DFT results

[r2SCAN+rVV10//rev-vdW-DF2] the reaction cyclo[C(CH3)CH2CH2CH2CH2]* → cyclo[C(CH3)CH2CH2CH2CH]* + H* on Rh(100) (remark: the same calculation in rev-vdW-DF2 missed its lab check): activation barrier relative to the adsorbed reactant = 0.09 eV
[optB88-vdW//rev-vdW-DF2] the reaction AlI3* → AlI2* + I* on Al/Co-terminated CoAl(110) precovered with 6.6 CO per nm², 0.91 nm² cell (remark: the same calculation in rev-vdW-DF2 missed its lab check on clean surfaces' barriers; the saddle has no imaginary mode on a rigid slab; the layer rearranges into a higher form than its reference, and a lower one may exist): activation barrier relative to the adsorbed reactant = 0.64 eV, transition-state energy referenced to the vapour-phase reactant = -0.87 eV
[rev-vdW-DF2] formation of AlCl2* and Cl* from AlCl3* on the Al/Ir-terminated IrAl(110) slab at an initial coverage of 15.6 Ir* per nm², simulation cell of 1.02 nm² in the surface plane (remark: this method missed its lab check on clean surfaces' barriers; an adsorbed state may be short-lived): activation barrier relative to the adsorbed reactant = 0.19 eV
[rev-vdW-DF2] reaction Hf(CH3O)(MeCp)2(CH3)(NH)* → Hf(CH3O)(MeCp)2(NH)* + CH3* on Hf/N-terminated HfN(100) (remark: this method missed its lab check): activation barrier relative to the adsorbed reactant = 0.39 eV
[r2SCAN+rVV10//rev-vdW-DF2] dissociation of adsorbed H2O into adsorbed OH and H on Cl-precovered Ru(0001) (6.9 Cl atoms per nm²), simulation cell of 1.02 nm² in the surface plane (remark: the same calculation in rev-vdW-DF2 missed its lab check on clean surfaces' barriers): activation barrier relative to the adsorbed reactant = 1.40 eV, Ea of the reverse step, with the products adsorbed apart as the reference = 0.78 eV, transition-state energy referenced to the vapour-phase reactant = 0.52 eV, transition-state destabilisation relative to the clean surface, both energies referenced to the gas (positive = less stable) = 0.40 eV
[optB88-vdW//rev-vdW-DF2] Al(N(CH3)2)3F* → Al(N(CH3)2)3* + F* step on Al-terminated ZrAl3(110) in the D0₂₃ (tI16) structure (remark: the same calculation in rev-vdW-DF2 missed its lab check): activation barrier relative to the adsorbed reactant = 0.56 eV
[rev-vdW-DF2] H loss from SiH2I2* to give SiHI2* and H* on the Si-terminated (112) facet of tetragonal-phase WSi2 already carrying 12.9 O adatoms per nm², simulation cell of 1.24 nm² in the surface plane (remark: this method missed its lab check on clean surfaces' barriers; the surface itself rearranges; it may split as it lands; may include a further rebuilding of the surface): activation barrier relative to the adsorbed reactant = 1.28 eV
[RPBE//rev-vdW-DF2] TiSi2(131) surface step SiH3Br(ad) → SiH2Br(ad) + H(ad) (Strukturbericht C54, Si/Ti-terminated, cell edges a < b < c) (remark: it probably has a faster way to split): activation barrier relative to the adsorbed reactant = 0.02 eV, transition-state energy referenced to the vapour-phase reactant = -0.75 eV
[RPBE//rev-vdW-DF2] Ni(CH2CHCH2)2* → Ni(CH2CHCH2)(CH2CCH2)* + H* over Ni-terminated δ-Ni2Si(100) (axes b < a < c) in the presence of 4.8 I per nm², simulation cell of 1.05 nm² in the surface plane (remark: close to its periodic image, so may depend on the cell's size; the barrier may be too high, as the path starts above the reactants' lowest state; the layer rearranges into a higher form than its reference, and a lower one may exist; the reactant is unbound in this method, so this means little): activation barrier relative to the adsorbed reactant = 1.98 eV
[RPBE//rev-vdW-DF2] elementary step CH3CH2OH* → CH3CH2O* + H* on Ir(111) precovered with 1.9 cyclopentadienyl groups per nm², simulation cell of 1.61 nm² in the surface plane (remark: the layer has a lower arrangement that the search missed; the reactant is unbound in this method, so this means little): activation barrier relative to the adsorbed reactant = 0.70 eV
[RPBE//rev-vdW-DF2] the reaction CCHCHCHCC* → CCHCHCHC* + C* on Si-terminated TiSi(210) (axes b < c < a): activation barrier relative to the adsorbed reactant = 1.23 eV
[rev-vdW-DF2] the reaction ScCp3* → ScCp2* + (Cp)* on Al/Sc-terminated Al3Sc(111) precovered with 10.3 Sc per nm², 2.03 nm² cell (remark: this method missed its lab check on clean surfaces' barriers; an adsorbed state may be short-lived; it may split as it lands; the program warned about an electronic state; only an estimate, as no saddle converged): activation barrier relative to the adsorbed reactant = 0.37 eV